Calculated properties

CeLi₈O₆ (R3̄) by DFT-HSE06 -> theoretical band gap 4.71 eV
Ba₂NdO₆Sb (R3̄) by DFT-HSE06 (remark: 4f levels left out) -> theoretical band gap 5.73 eV